Computed values

1. hexagonal BN, Be–C defect pair (Be_B–C_B), at the measured lattice, charge -1, spin 1/2, about Cs symmetry, nucleus: B with 3 N at 1.44 to 1.45 Å, 2.47 Å from the atom with the most spin: hybrid DFT (HSE06) (remark: in a test radical the isotropic part was over 25% off the all-electron value) A(¹¹B) principal value (smallest in magnitude) -0.35 MHz, boron-11 HFC principal value (second largest in magnitude) 1.57 MHz, ¹¹B hyperfine tensor eigenvalue of largest magnitude 7.64 MHz, core-polarization correction to the ¹¹B Fermi-contact hyperfine coupling -4.12 MHz